When rutile-phase TiO2 doped substitutionally with 1 Al in place of Ti and interstitially with 1 H per 8 formula units (lowest-energy configuration found, (110) film epitaxially strained to IrO2, space group P1, ideal rutile axes with a ≤ b, single domain at 0 K and constant strain) is calculated with LDA (remark: the same calculation in r2SCAN+rVV10 missed its lab check; the cell is polar, so this may be a frozen ferroelectric's response; r2SCAN+rVV10 missed a lab check of how strain shifts anatase's soft mode; undoped rutile TiO2 comes out much too soft), the induced OOP polarization at 1 MV/cm (dielectrically softer sense) is 7.05 μC cm⁻² and the energy-storage density W at 1 MV/cm normal to the film in the softer sense is 3.62 J/cm³.